Task: estimate the LAK on r²SCAN geometries result for an O atom (bonded to 1 Ga and 3 Zn; 3.65 Å from the defect) at an O vacancy (charge 0; the missing O was bonded to 2 Ga and 2 Zn; nearest metals Ga at 1.2 Å, Zn at 1.8 Å, Zn at 1.9 Å, Ga at 2.6 Å and Ga at 2.9 Å) in low-density amorphous InGaZnO4 (5.53 g/cm³) (remark: such values missed their lab check; a learned potential made the glass).
Answer: quadrupole coupling C_Q of ¹⁷O -1.23 MHz